DFT results

Q: What does BEEF-vdW give for Mg5Y (space group P6/mmm)?
A: The ΔE<sub>f</sub> is 0.0 eV atom⁻¹.

Task: estimate the DFT (PBEsol) result for Sn<sub>3</sub>CGe<sub>2</sub> (space group P-4m2).
Answer: ΔE<sub>f</sub> 0.5 eV atom⁻¹

Q: What does r2SCAN meta-GGA give for AlInSrSe<sub>4</sub> (space group P4/nbm)?
A: The ΔE<sub>f</sub> is -1.3 eV atom⁻¹.

Task: estimate the RPA@r2SCAN result for PdSi2 (space group Pnnm).
Answer: ΔE<sub>f</sub> -0.2 eV atom⁻¹

Q: What does SCAN+rVV10 give for Ni<sub>3</sub>S (space group C2/m) (remark: doubtful: it includes the strain energy of another functional's geometry)?
A: The ΔE<sub>f</sub> is -0.2 eV atom⁻¹.

Task: estimate the rSCAN result for Hf3Ru4Ge4 (space group Immm) (remark: doubtful: it includes the strain energy of another functional's geometry).
Answer: ΔE<sub>f</sub> -0.6 eV atom⁻¹

Q: What does r2SCAN meta-GGA give for MnAgS<sub>2</sub> (space group P6<sub>3</sub>/mmc) (remark: doubtful: it relaxed to a cell whose proportions differ from the given one's by over 8%)?
A: The ΔE<sub>f</sub> is -0.6 eV atom⁻¹.

Task: estimate the DFT-LDA result for PbHgSe2 (space group P4/mmm) (remark: doubtful: it includes the strain energy of another functional's geometry).
Answer: ΔE<sub>f</sub> -0.3 eV atom⁻¹

Q: What does r2SCAN meta-GGA give for V<sub>3</sub>Ti<sub>3</sub>C<sub>4</sub> (space group P3m1)?
A: The ΔE<sub>f</sub> is -0.7 eV atom⁻¹.

Task: estimate the DFT (PBEsol) result for Pb2SnHgSe4 (space group P2/m).
Answer: ΔE<sub>f</sub> -0.4 eV atom⁻¹

Task: estimate the r2SCAN+D3(BJ)-ATM result for Y5As (space group R-3m).
Answer: ΔE<sub>f</sub> -0.5 eV atom⁻¹

Q: What does DFT (PBEsol) give for Sn<sub>3</sub>Pd<sub>2</sub>Ni<sub>6</sub>Sb (space group Pmm2)?
A: The ΔE<sub>f</sub> is -0.2 eV atom⁻¹.